DFT results

Crystal, Space group, System, Method, Remark, Substitution energy [eV]
Pt2Ge, P31m, "Be substituting for Ge (site 1 of 2), 1 in 9", N12, doubtful: it includes the strain energy of another functional's geometry, 0.1